C23H13Cl2NO (P-1) was studied in r²SCAN+SOC, where its r2SCAN gap with the coupling equals 1.76 eV.
RbLi(NH2)2 (Pnma) was studied in r²SCAN+SOC, where its r2SCAN gap with the coupling equals 3.24 eV.
RbK2Ag3P2 (R-3m, #166) was studied in r²SCAN+SOC, where its r2SCAN gap with the coupling equals 1.31 eV.
Cs3ICl2 (P-3m1) was studied in r²SCAN+SOC, where its r2SCAN gap with the coupling equals 4.22 eV.
Within r²SCAN+SOC, PbPdP2O7 (Pnma, #62) is found to have a r2SCAN gap with the coupling of 0.92 eV.
Within r²SCAN+SOC, RaHgF4 (C2/c) is found to have a r2SCAN gap with the coupling of 2.96 eV.
Within r²SCAN+SOC, PdGa2Br4Cl4 (C2/m) is found to have a r2SCAN gap with the coupling of 1.61 eV.
KLaCdO3 (P21/m) was studied in r²SCAN+SOC, where its r2SCAN gap with the coupling equals 2.82 eV.
Within r²SCAN+SOC, LaTeBr (Pnma) is found to have a r2SCAN gap with the coupling of 0.85 eV.
Within r²SCAN+SOC, C16H30CrO4P2 (P-1) is found to have a r2SCAN gap with the coupling of 3.51 eV.
Within r²SCAN+SOC, Ba2As3O6Br (P21/m) is found to have a r2SCAN gap with the coupling of 4.00 eV.
C26H16N4O4 (P-1, #2) was studied in r²SCAN+SOC, where its r2SCAN gap with the coupling equals 1.72 eV.